Simulation summary

PBE gives Pt3IrAl4 (R3, rhombohedral) (under uniaxial strain of -2% in the [0001] direction) a near-Fermi-level density of states (DOS, window half-width ≈ 0.2 eV) of 0.436 states/eV per atom, a total energy per atom referenced to zero strain of 3.468 meV/atom and a uniaxial stress σ (positive in tension) of -3.750 GPa.